Calculated properties

With r²SCANh, we obtain for CsRbSrSn2S4 in Cm (remark: doubtful: it includes the strain energy of another functional's geometry) an energy of mixing from Cs2SrSn2S4 and Rb2SrSn2S4 in the C2/m structure of 2.122 meV/atom.